an O vacancy with added H near the interface of amorphous SiO2 on amorphous InGaZnO4 (model 2), 6.6 Å into the amorphous InGaZnO4 from interface 1 | r2SCAN (remark: one site in one model; a nearby site is lower; a lower state of another sort isn't counted; a lower structure may be missing; the passivant doesn't stay bonded at the defect; not checked against measurements) | H binding energy at fixed charge state q = +2 (free-atom reference, positive = bound) 3.11 eV